r2SCAN+SOC predicts that ordered Sc4SnSe1.5S1.5 (C2/m, no. 12) (remark: doubtful: it includes the strain energy of another functional's geometry) has an energy of mixing from Sc4SnSe3 and Sc4SnS3 in the Cmmm structure of 13.37 meV/atom.